Computed values

HISS gives a two-dimensional crystal of monoclinic ordered Zr0.6Ti0.4S2 in C2/m (layer number N = 1) an ionization energy of 7.26 eV.
DFT-PBEsol predicts that a substitutional Ti impurity at the W site (Ti_W) (site 2 of 4) in triclinic Ni3W4 in P1 (on 1 of 16 sublattice sites) has a lattice parameter along the a axis of 2.640 Å, a lattice constant b of 5.981 Å, a c lattice constant of 6.620 Å, a ⟨d⟩ from the doped site to its 12 NNs of 2.685 Å and a ΔV_atom/V_atom of -0.107 %.